DFT results

r2SCAN predicts that Cu3Ag (P21/m) has a N_3d(E_F) of Cu in states/(eV·Cu atom) of 0.096 and a N_4d(E_F) of Ag in states/(eV·Ag atom) of 0.049.
r2SCAN gives Ca3Ag8 (Im-3m) a N_3d(E_F) of Ca in states/(eV·Ca atom) of 0.42 and a N_4d(E_F) of Ag in states/(eV·Ag atom) of 0.039.
r2SCAN predicts that ZrPdGa2 (Pnma) has a N_4d(E_F) of Zr in states/(eV·Zr atom) of 0.36, a N_4d(E_F) of Pd in states/(eV·Pd atom) of 0.051, a N_4s(E_F) of Ga in states/(eV·Ga atom) of 0.008 and a N_4p(E_F) of Ga in states/(eV·Ga atom) of 0.054.
r2SCAN predicts that CaMg3Ag4 (P4/mmm) has a N_3d(E_F) of Ca in states/(eV·Ca atom) of 0.57 and a N_4d(E_F) of Ag in states/(eV·Ag atom) of 0.029.
r2SCAN+rVV10 predicts that BaGeSb (P-6m2) has a N_5d(E_F) of Ba in states/(eV·Ba atom) of 0.26, a N_4s(E_F) of Ge in states/(eV·Ge atom) of 0.082, a N_4p(E_F) of Ge in states/(eV·Ge atom) of 0.49, a N_5s(E_F) of Sb in states/(eV·Sb atom) of 0.046 and a N_5p(E_F) of Sb in states/(eV·Sb atom) of 0.34.
r2SCAN predicts that HfZr5Al3 (P6_3/mcm) has a N_5d(E_F) of Hf in states/(eV·Hf atom) of 1.10, a N_4d(E_F) of Zr in states/(eV·Zr atom) of 1.00 and a N_3p(E_F) of Al in states/(eV·Al atom) of 0.20.
r2SCAN gives Sc4SbN2S (P-6m2) a N_3d(E_F) of Sc in states/(eV·Sc atom) of 0.84, a N_5s(E_F) of Sb in states/(eV·Sb atom) of 0.022, a N_5p(E_F) of Sb in states/(eV·Sb atom) of 0.54, a N_2p(E_F) of N in states/(eV·N atom) of 0.055 and a N_3p(E_F) of S in states/(eV·S atom) of 0.055.
r2SCAN predicts that SrZrNi2As2 (P6_3/mmc) has a N_4d(E_F) of Sr in states/(eV·Sr atom) of 0.23, a N_4d(E_F) of Zr in states/(eV·Zr atom) of 0.71, a N_3d(E_F) of Ni in states/(eV·Ni atom) of 0.32, a N_4s(E_F) of As in states/(eV·As atom) of 0.007 and a N_4p(E_F) of As in states/(eV·As atom) of 0.13.
r2SCAN predicts that Ta6Ru5Rh (C2/m) has a N_5d(E_F) of Ta in states/(eV·Ta atom) of 0.47, a N_4d(E_F) of Ru in states/(eV·Ru atom) of 0.34 and a N_4d(E_F) of Rh in states/(eV·Rh atom) of 0.40.
r2SCAN gives LiY3S4 (Pm-3m) a N_4d(E_F) of Y in states/(eV·Y atom) of 0.46 and a N_3p(E_F) of S in states/(eV·S atom) of 0.045.
r2SCAN+rVV10 predicts that PtAsTe4 (C2/m) has a N_5d(E_F) of Pt in states/(eV·Pt atom) of 0.26, a N_4s(E_F) of As in states/(eV·As atom) of 0.11, a N_4p(E_F) of As in states/(eV·As atom) of 0.18, a N_5s(E_F) of Te in states/(eV·Te atom) of 0.025 and a N_5p(E_F) of Te in states/(eV·Te atom) of 0.42.
r2SCAN gives YZn6Ga6 (Immm) a N_4d(E_F) of Y in states/(eV·Y atom) of 0.41, a N_3d(E_F) of Zn in states/(eV·Zn atom) of 0.011, a N_4s(E_F) of Ga in states/(eV·Ga atom) of 0.10 and a N_4p(E_F) of Ga in states/(eV·Ga atom) of 0.23.
r2SCAN gives Zr2NiIn5 (P4_2/mnm) a N_4d(E_F) of Zr in states/(eV·Zr atom) of 0.78, a N_3d(E_F) of Ni in states/(eV·Ni atom) of 0.27, a N_5s(E_F) of In in states/(eV·In atom) of 0.014 and a N_5p(E_F) of In in states/(eV·In atom) of 0.17.
r2SCAN predicts that Co2CrGa (P4/mmm) has a N_3d(E_F) of Co in states/(eV·Co atom) of 0.48, a N_3d(E_F) of Cr in states/(eV·Cr atom) of 1.34, a N_4s(E_F) of Ga in states/(eV·Ga atom) of 0.026 and a N_4p(E_F) of Ga in states/(eV·Ga atom) of 0.11.
r2SCAN gives Sr2MgAg6 (P-3m1) a N_4d(E_F) of Sr in states/(eV·Sr atom) of 0.68 and a N_4d(E_F) of Ag in states/(eV·Ag atom) of 0.039.
r2SCAN gives MgNi3As2 (C2/m) a N_3d(E_F) of Ni in states/(eV·Ni atom) of 0.75, a N_4s(E_F) of As in states/(eV·As atom) of 0.046 and a N_4p(E_F) of As in states/(eV·As atom) of 0.40.
r2SCAN gives CaLaAu4 (I-4m2) a N_3d(E_F) of Ca in states/(eV·Ca atom) of 0.29, a N_5d(E_F) of La in states/(eV·La atom) of 0.85, a N_4f(E_F) of La in states/(eV·La atom) of 0.079 and a N_5d(E_F) of Au in states/(eV·Au atom) of 0.048.
r2SCAN predicts that Y2PdSn (Amm2) has a N_4d(E_F) of Y in states/(eV·Y atom) of 0.52, a N_4d(E_F) of Pd in states/(eV·Pd atom) of 0.096, a N_5s(E_F) of Sn in states/(eV·Sn atom) of 0.005 and a N_5p(E_F) of Sn in states/(eV·Sn atom) of 0.41.
r2SCAN+U+rVV10 predicts that vacancy-ordered double perovskite Cs2CrI6 has a N_3d(E_F) of Cr in states/(eV·Cr atom) of 0.032 and a N_5p(E_F) of I in states/(eV·I atom) of 1.28.
r2SCAN gives NiPt (P-1) a N_3d(E_F) of Ni in states/(eV·Ni atom) of 1.00 and a N_5d(E_F) of Pt in states/(eV·Pt atom) of 0.62.
r2SCAN+rVV10 gives Cs2AgSe6 (P-1) a N_4d(E_F) of Ag in states/(eV·Ag atom) of 0.19 and a N_4p(E_F) of Se in states/(eV·Se atom) of 0.27.
r2SCAN predicts that Sr2MgAu7 (P-4m2) has a N_4d(E_F) of Sr in states/(eV·Sr atom) of 0.53 and a N_5d(E_F) of Au in states/(eV·Au atom) of 0.10.
r2SCAN+rVV10 gives Sr3Y3MgTe8 (R-3m) a N_4d(E_F) of Sr in states/(eV·Sr atom) of 0.31, a N_4d(E_F) of Y in states/(eV·Y atom) of 0.74, a N_5s(E_F) of Te in states/(eV·Te atom) of 0.001 and a N_5p(E_F) of Te in states/(eV·Te atom) of 0.028.
r2SCAN gives Ti3Rh2IrGa3 (P-62m) a N_3d(E_F) of Ti in states/(eV·Ti atom) of 0.51, a N_4d(E_F) of Rh in states/(eV·Rh atom) of 0.15, a N_5d(E_F) of Ir in states/(eV·Ir atom) of 0.10, a N_4s(E_F) of Ga in states/(eV·Ga atom) of 0.009 and a N_4p(E_F) of Ga in states/(eV·Ga atom) of 0.094.
r2SCAN predicts that Sc3RhIn3Si2 (P-62m) has a N_3d(E_F) of Sc in states/(eV·Sc atom) of 0.58, a N_4d(E_F) of Rh in states/(eV·Rh atom) of 0.22, a N_5s(E_F) of In in states/(eV·In atom) of 0.012, a N_5p(E_F) of In in states/(eV·In atom) of 0.14 and a N_3p(E_F) of Si in states/(eV·Si atom) of 0.067.
r2SCAN+rVV10 predicts that Ba4AlP4 (P4_2/nmc) has a N_5d(E_F) of Ba in states/(eV·Ba atom) of 0.26, a N_3p(E_F) of Al in states/(eV·Al atom) of 0.009 and a N_3p(E_F) of P in states/(eV·P atom) of 1.41.
r2SCAN gives Ru2RhAl3 (Cmmm) a N_4d(E_F) of Ru in states/(eV·Ru atom) of 1.31, a N_4d(E_F) of Rh in states/(eV·Rh atom) of 0.47 and a N_3p(E_F) of Al in states/(eV·Al atom) of 0.14.
r2SCAN gives Ca2TaIr4Ga3 (P-4m2) a N_3d(E_F) of Ca in states/(eV·Ca atom) of 0.17, a N_5d(E_F) of Ta in states/(eV·Ta atom) of 0.54, a N_5d(E_F) of Ir in states/(eV·Ir atom) of 0.42, a N_4s(E_F) of Ga in states/(eV·Ga atom) of 0.051 and a N_4p(E_F) of Ga in states/(eV·Ga atom) of 0.33.
r2SCAN gives MgRuB2 (Pnma) a N_4d(E_F) of Ru in states/(eV·Ru atom) of 0.44 and a N_2p(E_F) of B in states/(eV·B atom) of 0.19.
r2SCAN predicts that Ca6Ag5In (Cmmm) has a N_3d(E_F) of Ca in states/(eV·Ca atom) of 0.63, a N_4d(E_F) of Ag in states/(eV·Ag atom) of 0.034, a N_5s(E_F) of In in states/(eV·In atom) of 0.021 and a N_5p(E_F) of In in states/(eV·In atom) of 1.07.
r2SCAN predicts that Mg2Ir3PdSi4 (P-4m2) has a N_4d(E_F) of Pd in states/(eV·Pd atom) of 0.14, a N_5d(E_F) of Ir in states/(eV·Ir atom) of 0.38 and a N_3p(E_F) of Si in states/(eV·Si atom) of 0.35.
r2SCAN predicts that Ti2FePd (P4/mmm) has a N_3d(E_F) of Ti in states/(eV·Ti atom) of 0.74, a N_3d(E_F) of Fe in states/(eV·Fe atom) of 0.35 and a N_4d(E_F) of Pd in states/(eV·Pd atom) of 0.24.